Calculated properties

According to rev-vdW-DF2, loss of one H atom from adsorbed SiHI2 to the surface, forming SiI2* and H*, on Si-terminated MoSi2(112) in the tetragonal phase has a TS Si···H distance (bond cleavage) of 1.61 angstrom, an imaginary frequency of the transition state (magnitude, rigid slab) of 26 cm^-1, a net Bader charge on the adsorbate in the activated complex of -0.30 e and a ZPVE correction to the forward barrier height of -0.05 eV.